crystal  symmetry  case  functional  remark  surface formation energy [J/m^2]
Ag16Cu8MoP7Se32  P1, triclinic  (001) facet  r²SCAN  may be polar  0.31
RbLiZn2O3  P42/mnm  (210) surface  r2SCAN+rVV10  -  0.98
Zr-Nb-Al compound ZrNb2Al4  I4/mmm, tetragonal  (112) facet  r²SCAN  -  2.05
Fe-Ir compound Fe13Ir3  P4/mmm, tetragonal  (110) facet  r²SCAN  -  2.54
Hg2TeSe  R3m, rhombohedral  (10-14) facet  r2SCAN+rVV10  -  0.22
Ti2VO6  P42/mnm  (210) surface  r²SCAN  may be polar  0.88
CaSc2Te4  P2/m  (110) surface  r2SCAN+rVV10  -  0.58
gallium tin oxide Ga2SnO4  Ama2, orthorhombic  (131) facet  r²SCAN  -  0.96
tungsten boride W4B3  Pc, monoclinic  (10-1) facet  r²SCAN  -  3.28
barium hafnium iridium oxide BaHf7IrO16  P1, triclinic  (1-20) facet  r²SCAN  may be polar  1.04
Zn5SeS4  I-4, tetragonal  (132) facet  r²SCAN  -  0.52
vanadium telluride V9Te8  P1, triclinic  (100) facet  r²SCAN  may be polar  0.29